## atomic H adsorbed on Mo/Si-terminated tetragonal MoSi2(110)
rev-vdW-DF2 results
smallest bond length between H of the adsorbate and Mo of the surface: 1.76 Å

## hexagonal Co [P6$_{3}$/mmc, hexagonal], (0001) cleavage through a layer of substitutional In on Co sites, Γ_In = 4.78 nm⁻² (1 per 4 primitive 2D cells), cell charge q = 0, cleaved between atomic planes spaced by 1.98 Å
RPBE on rescaled PBEsol geometries results
remark: not checked against measurements
relaxed W$_{sep}$ (total for the two surfaces): 2.20 J/m2

## RbAgF3 [I4/mcm], r2SCAN structure
HSE06 hybrid DFT results
⟨v$_{F}$⟩: 5.21 ×10⁵ m/s

## amorphous InGaZnO4, Ga atom (with a share of the trapped electrons; neighbours O at 1.88, 1.90, 2.05 and 2.16 Å; nearest metal Zn at 2.91 Å; 1.86 Å from the defect) at an O vacancy (charge 0; the missing O was bonded to 1 In, 1 Ga and 1 Zn; nearest metals Zn at 1.6 Å, Ga at 1.9 Å, In at 1.9 Å, Ga at 2.6 Å and Ga at 3.0 Å)
r2SCAN meta-GGA results
remark: such values missed their lab check; a learned potential made the glass
⁷¹Ga quadrupolar coupling constant C_Q: -16.3 MHz
asymmetry η$_{Q}$ of the quadrupole coupling tensor: 0.11

## amorphous HfO$_{2}$ with 6.7 OH groups per square nanometer, reaction O-H* + ZrCl4 → O-ZrCl3* + HCl (first ligand exchange), cell cross-section 1.19 nm² parallel to the surface
RPBE//r2SCAN+rVV10 results
remark: r2SCAN+rVV10 missed its lab check on barriers; one patch of a glass that a learned potential made; the saddle may be that of another motion
activation barrier from the adsorbed state: 0.86 eV
transition-state energy relative to the separated reactants: -0.01 eV
E$_{b}$,rev referenced to the adsorbed products: 0.02 eV
E$_{a}$,overall incl. desorption (largest energy increase from any state to a later one): 0.86 eV

## gas-phase ion-pair formation e⁻ + SiCl(OMe) → SiCl⁺ + OCH3⁻ + e⁻
PBE0-D3(BJ)//ωB97X-D3(BJ) results
remark: not checked against measurements
thermochemical threshold E$_{th}$(0 K): 10.63 eV

## the reaction Si2H6* → SiH3SiH2* + H* on Ru(0001) precovered with 1.9 acac per nm², 1.59 nm² cell, acac: acetylacetonate
rev-vdW-DF2 results
transition-state Si–H bond length for the bond being broken: 2.18 Å
TS imaginary mode frequency with a frozen slab (absolute value): 272 cm⁻¹
q$_{ads}$(TS), net Bader charge: 0.54 e
E$_{ZPE}$(TS) − E$_{ZPE}$(IS): -0.03 eV

## freestanding (112)-oriented tetragonal ZrO$_{2}$ (P42/nmc) thin film with a thickness of 3 cation layers, indices based on a 3.6 × 3.6 × 5.2 Å unit cell, bare surfaces, symmetry preserved
HSE06 on r2SCAN+rVV10 geometries results
remark: this method missed its lab check; keeps its phase only while its symmetry is held; the k-mesh can miss a band edge
ionisation potential from the bulk valence band maximum averaged over the two faces: 7.18 eV

## H$_{2}$_ads → 2 H_ads on Mo(110) (CH$_{2}$CHCH$_{2}$ precoverage = 1.8 nm⁻²), 1.12 nm² of surface per periodic cell
rev-vdW-DF2 results
remark: not checked against measurements
ΔE$_{r}$ (each adsorbed species calculated separately): -1.11 eV

## bare amorphous Al2O3, O atom (bonded to O and Al of the surface) of adsorbed atomic O, coverage 0.90 per nm²
r2SCAN+rVV10 results
remark: one small patch, and a learned potential made the glass
d(O–O) to the surface: 1.55 Å
d(O–Al_surf): 1.74 Å
height above the topmost non-hydrogen atom of the adsorbate-free surface: 1.2 Å

## gas-phase ion-pair formation e⁻ + Rh(iPr-amd)(CO)2 → Rh(CO)2⁻ + iPr-amd⁺ (rearranged) + e⁻, iPr-amd: N,N'-diisopropylacetamidinato
B2GP-PLYP-D3(BJ)//ωB97X-D3(BJ) results
remark: not checked against measurements
thermochemical threshold E$_{th}$(0 K): 7.18 eV

## alpha-As2Te3 [C2/m], W on As's site, on the 4i site with 6 Te neighbours at a mean 2.87 Å
DD-RSH-CAM results
remark: this charge state isn't settled
minimum W–Te interatomic distance in charge state +3: 2.53 Å
displacement of W from the lattice site in charge state +3: 0.01 Å
minimum W–Te interatomic distance in charge state +1: 2.74 Å
displacement of W from the lattice site in charge state +1: 0.16 Å
minimum W–As interatomic distance in charge state -1: 2.61 Å
displacement of W from the lattice site in charge state -1: 0.59 Å

## zinc-blende SiGe [F$\bar{4}$3m, cubic], $\mathrm{Vac_{Ge}}$–$\mathrm{Vac_{Si}}$ complex, an ordered alloy, charge +1, spin 1/2, about Cs symmetry, nucleus: Ge with 3 Si at 2.38 to 2.40 Å, 6.11 Å from the atom with the most spin
DD-PBE0 on HSE06 geometries results
remark: the isotropic part lacks core polarization
⁷³Ge Fermi contact hyperfine interaction: -52.6 MHz
b(⁷³Ge) (hyperfine tensor with A∥ = a + 2b): -9.46 MHz

## C diffusion along the Σ5 (001) twist grain boundary in fcc Rh
r2SCAN meta-GGA results
remark: this method missed its lab check
C_i migration barrier, [310] direction: 1.19 eV

## methylated a-SiO$_{2}$ (SiOCH model) with 2.8 Si-CH$_{3}$ and 1.4 OH per nm², reaction O-H* + SiMe3Cl → O-SiMe3* + HCl (SiMe3Cl = chlorotrimethylsilane), cell footprint 1.45 nm², gas pressure set to 10 Pa
transition-state theory on ωB97M-V//r2SCAN+rVV10 results
remark: r2SCAN+rVV10 missed its lab check on sticking probabilities; one patch of a glass that a learned potential made; the slab may have a lower form
log10 of the site-normalised net rate (s⁻¹) at 150 °C, parallel reactions not considered: -10.2
log10 of the site-normalised net rate (s⁻¹) at 250 °C, parallel reactions not considered: -8.4
log10 of the site-normalised net rate (s⁻¹) at 350 °C, parallel reactions not considered: -7.1
log10 of the site-normalised net rate (s⁻¹) at 450 °C, parallel reactions not considered: -6.1

## gaseous cod, name: 1,5-cyclooctadiene
ωB97M-V//ωB97X-D3(BJ) results
IP_vert: 8.93 eV
first adiabatic ionization energy: 8.54 eV